PBEsol on r²SCAN geometries gives Au migration by the vacancy mechanism in Ru2Al3 (I4/mmm) (on Ru's site, paired with a vacancy of Ru) (remark: the same calculation in r2SCAN missed its lab check; an upper bound) an activation energy of diffusion at a fixed vacancy concentration of 3.15 eV.
PBEsol on r²SCAN geometries predicts that Os migration by the vacancy mechanism in MoN (Pnma) (on Mo's site, paired with a vacancy of Mo, axes b < c < a) (remark: the same calculation in r2SCAN missed its lab check; the perfect host can distort, which makes this less sure) has an activation energy of diffusion at a fixed vacancy concentration of 2.93 eV.